{"compound": "triclinic AsBiCoO5", "space_group": "#2", "system": "substitutional tin impurity at the bismuth site (SnBi), substitution level 1/4", "method": "PBEsol", "net spin moment of the cell [μB]": 13, "largest spin moment on one atom [μB]": 2.618}
{"compound": "monoclinic Ag4PtTi7", "space_group": "#12", "method": "PBEsol", "remark": "doubtful: the cell and its end members may not have kept one structure", "energy of mixing from Pt2Ag and Ti2Ag in the Cmmm structure [meV/atom]": -152.2}
{"compound": "Ag2MnCr2S6", "space_group": "C2/m", "system": "(010) surface, 10.2 Å film", "method": "r2SCAN", "electron affinity [eV]": 4.9}
{"compound": "AuPS2", "space_group": "Pm", "system": "sheet, 3 layers", "method": "r2SCAN+D3(BJ)", "cleavage energy [J/m2]": 0.4}
{"compound": "tetragonal HfIn3Sc2(101) slab", "space_group": "#123", "system": "6.1 Å thick layer", "method": "PBEsol", "work function [eV]": 3.7}
{"compound": "monoclinic MoSTe3W", "space_group": "#8", "system": "substitutional antimony impurity at the tellurium site (SbTe) (site 1 of 3), substitution level 1/12", "method": "HSEsol", "remark": "doubtful", "calculated widest gap near the Fermi level [eV]": 0.493, "net spin moment of the cell [μB]": 0.250, "largest spin moment on one atom [μB]": 0.091}
{"compound": "trigonal B6Sc2Ti", "space_group": "#162", "system": "substitutional hafnium impurity at the scandium site (HfSc), substitution level 1/12", "method": "r2SCAN+SOC", "substitution energy [eV]": -0.6}
{"compound": "rock-salt InP", "system": "substitutional tungsten impurity at the indium site (WIn), x_W = 6.25%", "method": "PBEsol", "density of states within about 0.4 eV of the Fermi level [states/eV per atom]": 0.402}
{"compound": "monoclinic CaIn2Ni2(010) slab", "space_group": "#12", "system": "6.0 Å thick layer", "method": "PBEsol", "surface energy [J/m2]": 1.1}
{"compound": "orthorhombic At3La", "space_group": "#63", "system": "two-dimensional (2D) nanosheet, 2 monolayers", "method": "LDA", "hole mass (harmonic mean over directions) [m_e]": 0.335}
{"compound": "Y7CoI12", "space_group": "R-3", "system": "neutral Y vacancy (6-fold site), 40-atom cell, from the pure elements", "method": "HSE06", "remark": "doubtful: it includes the strain energy of another functional's geometry", "formation energy [eV]": 1.1}
{"compound": "orthorhombic B2Fe4Nb", "space_group": "#65", "method": "PBEsol+DMFT", "largest lasting moment of a d shell in the paramagnet [μB]": 0.337, "largest instantaneous moment of a d shell [μB]": 1.800, "mass enhancement of the quasiparticles": 1.454}